Q: What does DFT-r2SCAN give for RuMgY in P21/c, #14?
A: The shortest Ru–Ru distance is 2.39 Å, the minimum Mg–Ru interatomic distance is 2.73 Å and the minimum Y–Ru interatomic distance is 2.95 Å.

Task: estimate the DFT-r2SCAN result for ordered VW0.5Mo2.5 in I4/mmm, #139.
Answer: shortest Mo–Mo distance 2.69 Å, minimum V–Mo interatomic distance 2.69 Å and minimum W–Mo interatomic distance 2.69 Å